| Formula | Functional | Remark | Result | measured |
|---|---|---|---|---|
| Pm-3m ScPd3(100) on Pmc21 InGaN2(100) [wurtzite (11-20)] | r²SCAN+rVV10 with HSE06 band edges | this method failed a lab check: a barrier's change between two metals on one substrate | n-type Schottky barrier height 0.381 eV; p-type Schottky barrier height 1.21 eV | - |
| Ca2N/ML SnSe2 junction | r²SCAN+rVV10 with HSE06 band edges | the sheet didn't stay whole; this method failed a lab check: a barrier's change between two contacts, against spectra | n-type Schottky barrier height -0.0215 eV; p-type Schottky barrier height 1.46 eV | - |
| scheelite-type ZrGeO4 (001) contacted by cubic TiRu (100) | r²SCAN+rVV10 with HSE06 band edges | this method failed a lab check: a barrier's change between two metals on one substrate | n-type Schottky barrier height 0.802 eV; p-type Schottky barrier height 5.02 eV | - |
| zinc-blende ZnTe (100) contacted by L10 MnPt (001) | r²SCAN+rVV10 with HSE06 band edges | this method failed a lab check: a barrier's change between two metals on one substrate | n-type Schottky barrier height 1.61 eV; p-type Schottky barrier height 0.427 eV | - |
| tetragonal CuAlS2 (103) contacted by cubic SrPd2 (111) | r²SCAN+rVV10 with HSE06 band edges | this method failed a lab check: a barrier's change between two metals on one substrate | n-type Schottky barrier height 1.86 eV; p-type Schottky barrier height 1.27 eV | - |
| tetragonal AlInP2 (100) [zincblende (110)] contacted by fcc Au (110) | r²SCAN+rVV10 with HSE06 band edges | this method failed a lab check: a barrier's change between two metals on one substrate | n-type Schottky barrier height 1.08 eV; p-type Schottky barrier height 1.11 eV | - |
| sulvanite-type Cu3TaTe4 (100) contacted by cubic YPt3 (100) | r²SCAN+rVV10 with HSE06 band edges | this method failed a lab check: a barrier's change between two metals on one substrate | n-type Schottky barrier height 0.529 eV; p-type Schottky barrier height 1.10 eV | - |
| α-Ge3N4 (10-10) contacted by orthorhombic NbB (010) | r²SCAN+rVV10 with HSE06 band edges | this method failed a lab check: a barrier's change between two metals on one substrate | n-type Schottky barrier height 1.14 eV; p-type Schottky barrier height 2.68 eV | - |
| interface between Si0.2Hf0.8O2 and GaN | r²SCAN with hybrid band edges | a learned potential made the glass; this method failed a lab check: barrier for electrons | CBO (Si0.2Hf0.8O2 relative to GaN) 2.25 eV | - |
| cubic ScPtSb (110) contacted by cubic TaN (100), lattice match 2 | r²SCAN+rVV10 with HSE06 band edges | this method failed a lab check: a barrier's change between two metals on one substrate | n-type Schottky barrier height 1.05 eV; p-type Schottky barrier height -0.275 eV | - |
| triclinic In4Sn3O12 (100) contacted by fluorite-type NiSi2 (110) | r²SCAN+rVV10 with HSE06 band edges | this method failed a lab check: a barrier's change between two metals on one substrate | n-type Schottky barrier height -0.564 eV; p-type Schottky barrier height 3.34 eV | - |
| monolayer MoS2 on In(101) | r²SCAN+rVV10 with HSE06 band edges | this method failed a lab check: a barrier's change between two contacts, against spectra | n-type Schottky barrier height 0.260 eV; p-type Schottky barrier height 1.82 eV | - |
| tetragonal HgCdTe2 (001) [zincblende (100)] contacted by β-Mo2N (001) | r²SCAN+rVV10 with HSE06 band edges | this method failed a lab check: a barrier's change between two metals on one substrate | n-type Schottky barrier height -0.337 eV; p-type Schottky barrier height 0.770 eV | - |
| P63/mmc Zn(0001) on P4/nmm BaZrN2(001) | r²SCAN+rVV10 with HSE06 band edges | this method failed a lab check: a barrier's change between two metals on one substrate | n-type Schottky barrier height 1.16 eV; p-type Schottky barrier height 0.822 eV | - |
| orthorhombic Sb2Se3 (101) contacted by 413 MAX phase AlTi4N3 (0001) | r²SCAN+rVV10 with HSE06 band edges | this method failed a lab check: a barrier's change between two metals on one substrate | n-type Schottky barrier height 0.828 eV; p-type Schottky barrier height 0.513 eV | - |
| orthorhombic BaSiO3 (001) contacted by cubic Ir3Ge7 (110) | r²SCAN+rVV10 with HSE06 band edges | this method failed a lab check: a barrier's change between two metals on one substrate | n-type Schottky barrier height 2.80 eV; p-type Schottky barrier height 3.66 eV | - |
| I4/mcm W5Si3(101) on Ibam SiS2(100) | r²SCAN+rVV10 with HSE06 band edges | this method failed a lab check: a barrier's change between two metals on one substrate | n-type Schottky barrier height 1.50 eV; p-type Schottky barrier height 2.38 eV | - |
| monoclinic ScTaO4 (110) contacted by hexagonal WC (10-10), lattice match 2 | r²SCAN+rVV10 with HSE06 band edges | this method failed a lab check: a barrier's change between two metals on one substrate | n-type Schottky barrier height 2.64 eV; p-type Schottky barrier height 3.16 eV | - |
| SiO2 (101) (I-42d) contacted by fcc Cu (111) | r²SCAN+rVV10 with HSE06 band edges | this method failed a lab check: a barrier's change between two metals on one substrate | n-type Schottky barrier height 3.26 eV; p-type Schottky barrier height 4.57 eV | Cu on SiO2 (amorphous): Schottky barrier for electrons 3.8 eV (typical value) |
| Fm-3m ErAs(100) on F-43m CdSe(100), fit 2 | r²SCAN+rVV10 with HSE06 band edges | this method failed a lab check: a barrier's change between two metals on one substrate; 4f levels left out | n-type Schottky barrier height 0.00470 eV; p-type Schottky barrier height 1.39 eV | - |
| monolayer SnSe on Au(110) | r²SCAN+rVV10 with HSE06 band edges | this method failed a lab check: a barrier's change between two contacts, against spectra | n-type Schottky barrier height 0.776 eV; p-type Schottky barrier height 0.769 eV | - |
| Fm-3m Al(100) on R-3 CrI3(0001) | r²SCAN+rVV10 with HSE06 band edges | this method failed a lab check: a barrier's change between two metals on one substrate | n-type Schottky barrier height 0.444 eV; p-type Schottky barrier height 1.03 eV | - |
| tetragonal MgF2 (110) contacted by orthorhombic CuTe (001) | r²SCAN+rVV10 with HSE06 band edges | this method failed a lab check: a barrier's change between two metals on one substrate | n-type Schottky barrier height 3.14 eV; p-type Schottky barrier height 6.49 eV | - |
| zircon-type YVO4 (100) contacted by fcc Al (110) | r²SCAN+rVV10 with HSE06 band edges | this method failed a lab check: a barrier's change between two metals on one substrate | n-type Schottky barrier height 0.325 eV; p-type Schottky barrier height 4.13 eV | - |